{"formula": "VZn3", "sg": "R-3m, no. 166", "xc": "DFT (r2SCAN)", "largest spin moment within a sphere [μB]": 1.51}
{"formula": "VTe4O12", "sg": "P1", "xc": "DFT (r2SCAN)", "largest spin moment within a sphere [μB]": 0.70}
{"formula": "Sr3Fe2OsO9", "sg": "P-3m1", "xc": "r2SCAN+U", "largest spin moment within a sphere [μB]": 3.84}
{"formula": "La2MnZrS6", "sg": "P21/c, no. 14", "xc": "DFT (r2SCAN)", "largest spin moment within a sphere [μB]": 4.27, "best other order less best altermagnet [meV per magnetic atom]": -5.2}
{"formula": "Mg2CoRuSb2", "sg": "Ibam", "xc": "DFT (r2SCAN)", "largest spin moment within a sphere [μB]": 0.91}
{"formula": "La2RhRuO8", "sg": "P-1, no. 2", "xc": "DFT (r2SCAN)", "largest spin moment within a sphere [μB]": 1.49}
{"formula": "HfTi2Bi", "sg": "P4/mmm, no. 123", "xc": "DFT (r2SCAN)", "largest spin moment within a sphere [μB]": 0.92}
{"formula": "FeGeOSe", "sg": "Pca21, no. 29", "xc": "r2SCAN+rVV10", "largest spin moment within a sphere [μB]": 3.14, "best other order less best altermagnet [meV per magnetic atom]": -1.1}
{"formula": "K2HgAuCl6", "sg": "C2/m, no. 12", "xc": "r2SCAN+rVV10", "largest spin moment within a sphere [μB]": 0.39}
{"formula": "AgScF5", "sg": "Immm, no. 71", "xc": "DFT (r2SCAN)", "largest spin moment within a sphere [μB]": 0.58}
{"formula": "FeTe6O13", "sg": "P-1, no. 2", "xc": "r2SCAN+U", "largest spin moment within a sphere [μB]": 3.48}
{"formula": "V12Sn3Sb", "sg": "Pmmm, no. 47", "xc": "DFT (r2SCAN)", "largest spin moment within a sphere [μB]": 1.33, "best other order less best altermagnet [meV per magnetic atom]": -1.3}